Calculated properties

According to PBEsol, the (010) surface of Mg2Si (space group Pnma) (8.3 Å film) has a density of states within about 0.2 eV of the Fermi energy of 0.119 states/eV per atom.

At the SevenNet-l3i5 (machine-learned potential) level, the (11-20) facet of CuNi2Ru (space group P-6m2, #187) (6.4 Å thin film) shows a specific surface energy of 2.10 J m⁻².